With r2SCAN, we obtain for Ta4Co2N [Fd-3m] a highest phonon frequency of 599 cm-1, a mean phonon frequency of 217 cm-1, a Debye temperature of the mean phonon frequency of 417 K, a widest phonon gap of 292 cm-1, a zero point energy of 40.4 meV/atom and an isochoric specific heat at 298 K of 0.182 J/(g K). With r²SCAN+U, we obtain for monoclinic Nb₂MoO₆ (niobium molybdenum oxide) [P2/c] a highest phonon frequency of 733 cm-1, a highest longitudinal phonon frequency at gamma of 733 cm-1, a mean phonon frequency of 367 cm-1, a Debye temperature of the mean phonon frequency of 704 K, a widest phonon gap of 0 cm-1 and a zero point energy of 68.2 meV/atom. Calculations on Ge3O4 [Pbam] with r2SCAN yield a highest phonon frequency of 700 cm-1, a mean phonon frequency of 343 cm-1, a Debye temperature of the mean phonon frequency of 659 K, a widest phonon gap of 0 cm-1, a zero point energy of 63.9 meV/atom and an isochoric specific heat at 298 K of 0.482 J/(g K). With r²SCAN+U, we obtain for SrNiCoF6 [P-31c] a highest phonon frequency of 483 cm-1, a highest longitudinal phonon frequency at gamma of 482 cm-1, a mean phonon frequency of 252 cm-1, a Debye temperature of the mean phonon frequency of 484 K, a widest phonon gap of 11 cm-1 and a zero point energy of 46.9 meV/atom. Calculations on α-Sr2V2O7 [P-1] with r2SCAN yield a highest phonon frequency of 970 cm-1, a highest longitudinal phonon frequency at gamma of 970 cm-1, a mean phonon frequency of 369 cm-1, a Debye temperature of the mean phonon frequency of 707 K, a widest phonon gap of 165 cm-1 and a zero point energy of 68.6 meV/atom. With r2SCAN, we obtain for monoclinic Lu₃BiO₃ (lutetium bismuth oxide) [C2/m] (remark: may be too low, without LO-TO splitting) a highest phonon frequency of 566 cm-1. With r²SCAN+rVV10, we obtain for Cs2Pd3Se4 [Fmmm] a highest phonon frequency of 251 cm-1, a mean phonon frequency of 128 cm-1, a Debye temperature of the mean phonon frequency of 246 K, a widest phonon gap of 19 cm-1, a zero point energy of 23.8 meV/atom and an isochoric specific heat at 298 K of 0.239 J/(g K). With r2SCAN, we obtain for cubic Zn₄B₆O₁₃ [I4̄3m] a highest phonon frequency of 1183 cm-1, a highest longitudinal phonon frequency at gamma of 1180 cm-1, a mean phonon frequency of 590 cm-1, a Debye temperature of the mean phonon frequency of 1131 K, a widest phonon gap of 0 cm-1 and a zero point energy of 109.6 meV/atom. Calculations on monoclinic Cu₂In₂SeS₃ [C2] with r2SCAN (remark: may be too low, without LO-TO splitting) yield a highest phonon frequency of 321 cm-1. Calculations on triclinic InVO(PO₄) [P1̄] with r²SCAN+U yield a highest phonon frequency of 1145 cm-1, a highest longitudinal phonon frequency at gamma of 1138 cm-1, a mean phonon frequency of 450 cm-1, a Debye temperature of the mean phonon frequency of 863 K, a widest phonon gap of 311 cm-1 and a zero point energy of 83.6 meV/atom. With r2SCAN, we obtain for Y2B3C2 [Cmmm] a highest phonon frequency of 1588 cm-1, a mean phonon frequency of 480 cm-1, a Debye temperature of the mean phonon frequency of 921 K, a widest phonon gap of 298 cm-1, a zero point energy of 89.2 meV/atom and an isochoric specific heat at 298 K of 0.507 J/(g K). Calculations on monoclinic Ba₂AgCo₃F₁₂ (barium silver cobalt fluoride) [C2/m] with r²SCAN+U yield a highest phonon frequency of 674 cm-1 and a highest longitudinal phonon frequency at gamma of 674 cm-1. With r2SCAN, we obtain for cubic Ba₄AgSb₃O₁₂ [Im3̄m] a highest phonon frequency of 763 cm-1, a highest longitudinal phonon frequency at gamma of 750 cm-1, a mean phonon frequency of 276 cm-1, a Debye temperature of the mean phonon frequency of 529 K, a widest phonon gap of 39 cm-1 and a zero point energy of 51.2 meV/atom. Calculations on TiP2S8 [P-4n2] with r²SCAN+rVV10 yield a highest phonon frequency of 662 cm-1, a highest longitudinal phonon frequency at gamma of 662 cm-1, a mean phonon frequency of 277 cm-1, a Debye temperature of the mean phonon frequency of 531 K, a widest phonon gap of 58 cm-1 and a zero point energy of 51.4 meV/atom. Calculations on rhombohedral CuAlP₂S₆ [R3] with r²SCAN+rVV10 yield a highest phonon frequency of 602 cm-1, a highest longitudinal phonon frequency at gamma of 591 cm-1, a mean phonon frequency of 278 cm-1, a Debye temperature of the mean phonon frequency of 534 K, a widest phonon gap of 74 cm-1 and a zero point energy of 51.8 meV/atom. With r²SCAN+rVV10, we obtain for rhombohedral Ca₆N₂Te₃ [R3̄c] a highest phonon frequency of 526 cm-1, a highest longitudinal phonon frequency at gamma of 526 cm-1, a mean phonon frequency of 197 cm-1, a Debye temperature of the mean phonon frequency of 378 K, a widest phonon gap of 15 cm-1 and a zero point energy of 36.7 meV/atom.